DFT results

| crystal | space group | functional | result |
|---|---|---|---|
| SnGeO3 | P21/c, No. 14 | DFT-HSE06 | theoretical least direct gap 2.97 eV; theoretical band gap with spin-orbit coupling 2.85 eV; theoretical least direct gap with spin-orbit coupling 2.96 eV |
| K2CoBr2Cl4 | C2/m, No. 12 | r2SCAN+U+rVV10 | quadrupole coupling size (Co) 119 MHz; highest NQR line (Co) 25.5 MHz; field gradient Vzz (Br) 43.4 ×10²¹ V/m²; field gradient's asymmetry (Br) 0.04; quadrupole coupling size (Br) 324 MHz; highest NQR line (Br) 162 MHz |
| C14H12ClNO2S | P-1 | DFT-HSE06 | theoretical band gap 3.97 eV |
| Zr3Ni7As4 | C2/m | DFT-r2SCAN | volume 13.9 Å³ per atom |
| Gd6IrCl11 | C2/m, No. 12 | r2SCAN+rVV10 | mean Bader charge (Gd) 1.81 e; mean Bader charge (Ir) -2.48 e; mean Bader charge (Cl) -0.76 e |
| K3Np2VSe6 | C2/m, No. 12 | DFT-HSE06 | theoretical least direct gap 1.78 eV |
| C2H9CoNO7P2 | P-1, No. 2 | r2SCAN+U+rVV10 | elastic constant (C24) 6.4 GPa; elastic constant (C25) -6.7 GPa; elastic constant (C26) 5.5 GPa; elastic constant (C34) -8.0 GPa; elastic constant (C35) -6.5 GPa; elastic constant (C36) -1.7 GPa |
| K2TiSi3O9 | P63/m, No. 176 | DFT-r2SCAN | elastic constant (C11) 143 GPa; elastic constant (C12) 25.2 GPa; elastic constant (C13) 49.3 GPa; elastic constant (C33) 202 GPa; elastic constant (C44) 35.1 GPa |
| CeMoBO6 | P21/c | r2SCAN+U | electrons per atom (filled shells, Ce 5d) 1.0; band centre from the valence band top (filled shells, Ce 5d) -5.25 eV; electrons per atom (filled shells, Ce 4f) 1.2; band centre from the valence band top (filled shells, Ce 4f) -0.26 eV; electrons per atom (filled shells, Mo 4d) 3.3; band centre from the valence band top (filled shells, Mo 4d) -6.12 eV |
| CaSn3Br8 | R-3m, No. 166 | r2SCAN+rVV10 | distance to the next valence band 0.05 eV |
| LaRhPtIn | P-3m1, No. 164 | DFT-r2SCAN | states at the Fermi level 0.53 per eV per atom |
| AuP | Imma | r2SCAN shifted to the HSE06 gap | refractive index at 589 nm (along a) 4.54; refractive index at 589 nm (along b) 3.81; refractive index at 589 nm (along c) 3.66 |
| Nb4V2In3C3 | C2/c | DFT-r2SCAN | volume 15.0 Å³ per atom |
| GdOS | Cmce, No. 64 | DFT-r2SCAN | nearest neighbours (S–S) 2.09 Å; nearest neighbours (Gd–O) 2.28 Å |
| Fr2NaAcF6 | Fm-3m | DFT-r2SCAN | r2SCAN gap without the coupling 6.65 eV |
| C12H7LaN2O7 | Cc, No. 9 | r2SCAN+rVV10 | elastic constant (C44) 11.2 GPa; elastic constant (C55) 16.2 GPa; elastic constant (C66) 14.0 GPa; elastic constant (C15) 18.1 GPa; elastic constant (C25) -0.1 GPa; elastic constant (C35) 1.4 GPa |
| LiAgHgCl4 | Imma, No. 74 | r2SCAN+SOC | valence spin splitting 0.00 meV; valence spin splitting coefficient α 0.00 eV Å; conduction spin splitting 0.00 meV; conduction spin splitting coefficient α 0.00 eV Å |
| CaMgCo2Ge2 | P-3m1, No. 164 | DFT-r2SCAN | mean Bader basin volume (Ca) 14.4 Å³; mean Bader basin volume (Mg) 5.1 Å³; mean Bader basin volume (Co) 17.0 Å³; mean Bader basin volume (Ge) 24.7 Å³ |
| AuInTe2 | I-42m | r2SCAN+rVV10 | hole mass (in the ab plane) 0.36 m_e; hole mass (along c) 1.0 m_e |
| Rb2PuZrSe4 | P2/m, No. 10 | r2SCAN+rVV10 | electrons per atom (filled shells, Rb 4p) 6.0; band centre from the Fermi level (filled shells, Rb 4p) -12.60 eV; electrons per atom (filled shells, Pu 6d) 2.0; electrons per atom (filled shells, Pu 5f) 5.5; band centre from the Fermi level (filled shells, Pu 5f) -1.01 eV; electrons per atom (filled shells, Zr 4d) 2.7 |
| TiV3Mo4 | P4/mmm, No. 123 | DFT-r2SCAN | mean Bader basin volume (Ti) 9.9 Å³; mean Bader basin volume (V) 11.0 Å³; mean Bader basin volume (Mo) 18.5 Å³ |
| Mn6Ga2N | P4/mmm, No. 123 | DFT-r2SCAN | reflectance (450 nm) 42 %; reflectance (550 nm) 44 %; reflectance (633 nm) 50 %; reflectance (650 nm) 51 % |
| CaAsO2I | P21/m, No. 11 | DFT-r2SCAN | energy above hull 37 meV/atom; cohesive energy 4.27 eV/atom; density 4.42 g/cm³; formation energy with spin-orbit coupling -1.887 eV/atom |
| PdZn5 | Pmmn, No. 59 | DFT-r2SCAN | reflectance (450 nm) 67 %; reflectance (550 nm) 72 %; reflectance (633 nm) 75 %; reflectance (650 nm) 76 % |
| BaCu3 | R-3m, No. 166 | DFT-r2SCAN | permittivity at 633 nm (ε1) -7.2; permittivity at 633 nm (ε2) 9.6 |
| Ni2Ru3Rh6 | P-1, No. 2 | DFT-r2SCAN | mean Bader charge (Ni) 0.15 e; mean Bader charge (Ru) 0.13 e; mean Bader charge (Rh) -0.12 e |
| ScMoAl2 | Immm | DFT-r2SCAN | electrons per atom (filled shells, Sc 3d) 1.9; band centre from the Fermi level (filled shells, Sc 3d) -2.27 eV; electrons per atom (filled shells, Mo 4d) 5.6; band centre from the Fermi level (filled shells, Mo 4d) -1.96 eV; electrons per atom (filled shells, Al 3p) 2.2; band centre from the Fermi level (filled shells, Al 3p) -3.30 eV |
| Sc4RhAg | F-43m, No. 216 | DFT-r2SCAN | energy of formation -0.48 eV per atom |
| Al2O3 | C2/c, No. 15 | DFT-r2SCAN | nearest neighbours (Al–O) 1.75 Å |
| LaNi2Cu | R-3m | DFT-r2SCAN | quadrupole coupling size (Ni) 27.1 MHz; highest NQR line (Ni) 13.6 MHz; field gradient Vzz (Cu) 6.23 ×10²¹ V/m²; field gradient's asymmetry (Cu) 0.00; quadrupole coupling size (Cu) 33.1 MHz; highest NQR line (Cu) 16.6 MHz |
| ZrVNi | Imma, No. 74 | DFT-r2SCAN | energy of formation -0.20 eV per atom |
| ThRhP | P63/mmc, No. 194 | DFT-r2SCAN | resistivity times mean free path along worst axis 53.2 ×10⁻¹⁶ Ω m² |